Simulation summary

Q: What does r2SCAN+U, with HSE06's ε∞ give for zircon-type terbium chromate(V)?
A: The εs is 13.

Q: What does r²SCAN give for tetragonal tritin tetroxide (P42/mbc)?
A: The εs is 13.

Q: What does HSEsol give for monoclinic Sr2CdO2Cl2 (C2/m)?
A: The εs is 13.

Task: estimate the r2SCAN, with HSE06's ε∞ result for orthorhombic Gd3SbO7 (Cmcm).
Answer: εs 28

Task: estimate the r2SCANh result for TmCuSe2 (P3m1).
Answer: εs 14

Task: estimate the HSE result for monoclinic Cu2ZnSiTe2Se2 (C2).
Answer: εs 10

Q: What does B3LYP give for Ag2Al2SeS3 (C2)?
A: The εs is 8.

Q: What does HSE give for zinc silicate-III (Pnma)?
A: The εs is 6.
When Zn2SiO4 (willemite) is measured, the static permittivity is 6.6 (ceramic, millimeter-wave frequency).